Simulation summary

Q: What does DFT-PBEsol give for Pb1 Se4 Sn3 [Cmmm]?
A: The wavenumber of the lowest-lying optical phonon at the Brillouin zone centre (negative if imaginary) is 23.91 cm⁻¹.

Task: estimate the DFT-r2SCAN result for Nb3 Ni1 Pd2 Ti6 [Cmmm].
Answer: mean Ni–neighbor distance (8 nearest neighbors) 2.708 Å

Q: What does DFT (LDA) give for Mo2 Se3 Te5 W2 [Pm] (remark: doubtful: it includes the strain energy of another functional's geometry)?
A: The ΔEf is -0.35 eV per atom.

Task: estimate the rev-vdW-DF2 result for Ir1 K1 Se2 [R3m].
Answer: wavenumber of the lowest-lying optical phonon at the Brillouin zone centre (negative if imaginary) 100.8 cm⁻¹

Q: What does B3PW91 give for Bi1 Li2 Te4 Y1 [P2/m]?
A: The calculated direct band gap is 2.430 eV.

Task: estimate the DFT-PBEsol result for La1 O6 Ta1 Zr1 [P-31c].
Answer: bulk modulus B0 141 GPa

Task: estimate the DFT-r2SCAN result for Cl1 N1 Th1 [R-3m].
Answer: mean high-frequency relative permittivity 4.446, isotropically averaged refractive index n(λ → ∞) 2.108 and optical birefringence (extraordinary minus ordinary) -0.356

Task: estimate the GW (G₀W₀@r2SCAN) result for HgGaBr4 [P-1] (at 6 GPa).
Answer: calculated direct band gap 3.993 eV